DFT results

compound  symmetry  system  theory  r2SCAN+G0W0 band gap [eV]  minimum direct quasiparticle gap within a single spin channel (G_0W_0, r²SCAN starting point) [eV]  spin splitting of the conduction band edge (r2SCAN+G0W0) [eV]  energy separation between the spin-up and spin-down valence band maxima in single-shot GW starting from r2SCAN [eV]
SrCu3Sn4O12  Im-3  start: r²SCAN  G0W0 from r²SCAN  2.95  2.95  0.08  0.46
GeNiO3  R-3, No. 148  start: r²SCAN  G0W0 from r²SCAN  4.24  4.26  0.00  0.00